Calculated properties

The reaction O-H* + O-Fe(iPr-amd)* → (O)2Fe* + HiPr-amd (later ligand exchange; following O-H* + Fe(iPr-amd)2 → O-Fe(iPr-amd)* + HiPr-amd; the grafted Fe is bonded to one O of the surface; iPr-amd = N,N'-diisopropylacetamidinato) on amorphous SiO$_2$ surface with an OH density of 4.1 nm⁻² (A = 1.45 nm² per surface cell) was studied in transition-state theory on r2SCAN+rVV10 (remark: this method missed its lab check on barriers; a lower path may exist; may be largely strain; one patch of a glass that a learned potential made; the products lie above the transition state), where its log10[k(100 °C)/s⁻¹] equals 10.3, its log10[k(200 °C)/s⁻¹] equals 10.8, its log10[k(300 °C)/s⁻¹] equals 11.1 and its log10[k(400 °C)/s⁻¹] equals 11.4. The etch step *WOF + *F → WOF2(g) (the W is an adatom, and takes F from the terrace) on W(110) with 0.9 F per nm² on its terrace (1.13 nm² cell) was studied in transition-state theory on RPBE//r2SCAN+rVV10 (remark: not checked against measurements; a higher saddle may lie on the way; the products lie above the transition state), where its lg(k/s⁻¹) for passage over the barrier at 25 °C equals 6.5, its lg(k/s⁻¹) for passage over the barrier at 250 °C equals 9.2 and its lg(k/s⁻¹) for passage over the barrier at 600 °C equals 10.6. Within transition-state theory on HSE06-D3(BJ)//r2SCAN+rVV10, the reaction Cl* + H* → HCl(g) (recombinative desorption) at two top atoms that face each other across a trough (Ga-Cl and P-H) on otherwise adsorbate-free GaP(110) (in-plane supercell area of 1.25 nm²) (remark: r2SCAN+rVV10 missed its lab check on barriers; the products lie above the transition state; the saddle may be that of another motion) is found to have a lg(k/s⁻¹) for passage through the transition state at 400 °C of 6.1, a lg(k/s⁻¹) for passage through the transition state at 550 °C of 7.6 and a lg(k/s⁻¹) for passage through the transition state at 700 °C of 8.5. The reaction S-H* + AlMe3 → S-AlMe2* + CH4 (first ligand exchange) on Ge(100)-(2×1) with SH-Ge-Ge-H dimers, all oriented the same way along the row (A = 1.28 nm² per surface cell) was studied in transition-state theory on r2SCAN+rVV10 (remark: this method missed its lab check on barriers), where its common logarithm of the rate constant in s⁻¹ for the adsorbed reactant to cross the barrier at 300 °C equals 8.4 and its common logarithm of the rate constant in s⁻¹ for the adsorbed reactant to cross the barrier at 400 °C equals 9.1. The reaction AsH* → As* + H* (decomposition of an adsorbed fragment; the group's H moves to a surface Si atom that is two bonds from its site) bridging the two atoms of one dimer (Si and Si) on clean Si(001)-(2×1) apart from the reaction site (A = 2.36 nm² per surface cell) was studied in transition-state theory on RPBE//r2SCAN+rVV10 (remark: r2SCAN+rVV10 missed its lab check on barriers; a spin crossing wasn't calculated; the path was followed in a higher electronic state), where its log10[k(400 °C)/s⁻¹] equals 8.4, its log10[k(600 °C)/s⁻¹] equals 9.4, its log10[k(800 °C)/s⁻¹] equals 10.1 and its log10[k(1000 °C)/s⁻¹] equals 10.5. Within transition-state theory on RPBE//r2SCAN+rVV10, the ligand transfer F* + BCl3 → Cl* + BFCl2, which hands Cl to a top Al atom (originally bonded to 3 N and 3 F) on AlN(0001) with three F for every four top Al atoms (surface area of 1.33 nm² per cell) (remark: r2SCAN+rVV10 missed its lab check on barriers; a higher saddle may lie on the way; the polar slab has an unscreened field) is found to have a lg(k/s⁻¹) at 150 °C, reactant already adsorbed of 5.9, a lg(k/s⁻¹) at 250 °C, reactant already adsorbed of 7.3 and a lg(k/s⁻¹) at 350 °C, reactant already adsorbed of 8.3. Within transition-state theory on HSE06-D3(BJ)//r2SCAN+rVV10 with a CCSD(T) cluster correction, the reaction N-SiBr3* + NH3 → N-SiBr2(NH2)* + HBr (co-reactant's ligand exchange; following N-H* + SiBr4 → N-SiBr3* + HBr; the grafted Si is bonded to one NH of the surface) on (0001) face of β-Si$_3$N$_4$ bearing 6.0 NH$_2$ and 6.0 NH per 100 Å² (in-plane supercell area of 1.50 nm²) (remark: r2SCAN+rVV10 missed its lab check on barriers; the products lie above the transition state) is found to have a lg(k/s⁻¹) for passage over the barrier from the adsorbed state at 300 °C of 9.6. Within transition-state theory on rev-vdW-DF2//r2SCAN+rVV10, the reaction ZrCl4 → ZrCl3* + Cl* (dissociative adsorption) on bare wurtzite ZnO(10-10) (1.34 nm² cell) (remark: r2SCAN+rVV10 missed its lab check on barriers) is found to have a lg(k/s⁻¹) for passage over the barrier from the adsorbed state at 100 °C of 8.0, a lg(k/s⁻¹) for passage over the barrier from the adsorbed state at 200 °C of 9.0, a lg(k/s⁻¹) for passage over the barrier from the adsorbed state at 300 °C of 9.7 and a lg(k/s⁻¹) for passage over the barrier from the adsorbed state at 400 °C of 10.2. Within transition-state theory on rev-vdW-DF2//r2SCAN+rVV10, the reaction O-H* + (O)2SiH(NMe2)* → (O)3SiH* + HNMe2 (later ligand exchange; following O-H* + SiH(NMe2)3 → O-SiH(NMe2)2* + HNMe2 and then O-H* + O-SiH(NMe2)2* → (O)2SiH(NMe2)* + HNMe2; the grafted Si is bonded to two O of the surface) on hydroxylated α-Al2O3(0001), with 15.3 bridging OH per nm² (1.37 nm² cell) (remark: r2SCAN+rVV10 missed its lab check on barriers; a higher saddle may lie on the way) is found to have a lg(k/s⁻¹) for passage through the transition state at 100 °C of 2.7, a lg(k/s⁻¹) for passage through the transition state at 200 °C of 4.7, a lg(k/s⁻¹) for passage through the transition state at 300 °C of 6.1 and a lg(k/s⁻¹) for passage through the transition state at 400 °C of 7.0. The reaction WF6 → WF5* + F* (dissociative adsorption) on uncovered monoclinic HfO$_2$($\bar{1}$11) (A = 1.31 nm² per surface cell) was studied in transition-state theory on HSE06-D3(BJ)//r2SCAN+rVV10 (remark: r2SCAN+rVV10 missed its lab check on barriers), where its common logarithm of the rate constant in s⁻¹ for the adsorbed reactant to cross the barrier at 100 °C equals 8.9, its common logarithm of the rate constant in s⁻¹ for the adsorbed reactant to cross the barrier at 200 °C equals 9.7, its common logarithm of the rate constant in s⁻¹ for the adsorbed reactant to cross the barrier at 300 °C equals 10.3 and its common logarithm of the rate constant in s⁻¹ for the adsorbed reactant to cross the barrier at 400 °C equals 10.6. The reaction Ga(CH3)2* + H* → GaCH3* + CH4(g) (elimination from an adsorbed fragment; the group's CH3 leaves with the other site's H) at the two atoms of one dimer (Ge-Ga(CH3)2 and Ge-H) on otherwise H-passivated Si(001)-(2 × 1) surface (in-plane supercell area of 2.36 nm²) was studied in transition-state theory on HSE06-D3(BJ)//r2SCAN+rVV10 (remark: not checked against measurements), where its lg(k/s⁻¹) for passage through the transition state at 400 °C equals -1.0, its lg(k/s⁻¹) for passage through the transition state at 600 °C equals 2.1, its lg(k/s⁻¹) for passage through the transition state at 800 °C equals 4.0 and its lg(k/s⁻¹) for passage through the transition state at 1000 °C equals 5.4. Within transition-state theory on HSE06-D3(BJ)//r2SCAN+rVV10, the etch step (*P)2(*PBr)InBr → the surface without it + InBr(g) (InBr leaving; once the site has reacted with 1 Br2) on bare InP(110) surface (surface area of 1.47 nm² per cell) (remark: not checked against measurements; a lower path may exist; a spin crossing wasn't calculated; the products lie above the transition state) is found to have a lg(k/s⁻¹) for passage over the barrier at 25 °C of -32.4, a lg(k/s⁻¹) for passage over the barrier at 250 °C of -12.4 and a lg(k/s⁻¹) for passage over the barrier at 600 °C of -1.8. The etch step *OH + *OH → *O + H2O(g) (H2O forming from OH and a neighbouring OH; once the site has reacted with 2 HF) on clean rutile SnO$_2$(110) surface (simulation cell of 1.29 nm²) was studied in transition-state theory on HSE06-D3(BJ)//r2SCAN+rVV10 (remark: not checked against measurements; sensitive to the slab's thickness; the initial surface may have a lower form; the products lie above the transition state), where its barrier-crossing rate constant at 25 °C, expressed as log10(k/s⁻¹) equals -24.0, its barrier-crossing rate constant at 250 °C, expressed as log10(k/s⁻¹) equals -7.9 and its barrier-crossing rate constant at 600 °C, expressed as log10(k/s⁻¹) equals 0.7. Within transition-state theory on r2SCAN+rVV10, the reaction H* + H* → H2(g) (recombinative desorption) at neighbouring atoms of two dimers in one row (Ge-H and Ge-H) on otherwise clean Ge(001) 2×1 surface with one substitutional Ga atom dimerised with the first atom (A = 2.56 nm² per surface cell) (remark: this method missed its lab check on barriers) is found to have a log10[k(300 °C)/s⁻¹] of -0.1, a log10[k(400 °C)/s⁻¹] of 1.9 and a log10[k(500 °C)/s⁻¹] of 3.4. Within transition-state theory on RPBE//r2SCAN+rVV10, the etch step (*NH)(*O)SiF2 + HF(g) + HF(g) → (*O)SiF3···*NH2 + HF(g) (HF adding across the Si-N back bond, with a second HF as the proton's relay; once the site has reacted with 1 HF) on a-Si$_2$N$_2$O slab carrying 1.7 NH$_2$, 3.4 OH and 3.4 NH per nm² of surface (initial-state bond distances at the Si site: 1.58 and 1.60 Å to F, 1.62 Å to O, 1.68 Å to N, surface cell of 1.18 nm²) (remark: r2SCAN+rVV10 missed its lab check on barriers; a higher saddle may lie on the way; a proton is already shared or passed in the adsorbed state; its edge-sharing tetrahedra may be unusually reactive; one patch of a glass that a learned potential made; one site of one small amorphous model; the surface is metastable, as it has a lower form) is found to have a log10 of the rate constant in s⁻¹ for passage from the adsorbed state through the TS at 25 °C of -12.4, a log10 of the rate constant in s⁻¹ for passage from the adsorbed state through the TS at 250 °C of -1.8 and a log10 of the rate constant in s⁻¹ for passage from the adsorbed state through the TS at 600 °C of 3.8. The etch step (*Si)CH3 + *Si-H → *Si-*Si + CH4(g) (CH4 leaving, with a neighbour's H; once the site has reacted with 2 H2) on 4H-SiC(000$\bar{1}$) with a single hydrogen atom chemisorbed on each first-layer C atom (simulation cell of 0.98 nm²) was studied in transition-state theory on HSE06-D3(BJ)//r2SCAN+rVV10 with a ωB97M-V cluster correction (remark: r2SCAN+rVV10 missed its lab check on barriers; on the hexagonally stacked one of this polytype's two terraces), where its barrier-crossing rate constant at 25 °C, expressed as log10(k/s⁻¹) equals -13.4, its barrier-crossing rate constant at 250 °C, expressed as log10(k/s⁻¹) equals -1.6 and its barrier-crossing rate constant at 600 °C, expressed as log10(k/s⁻¹) equals 4.7.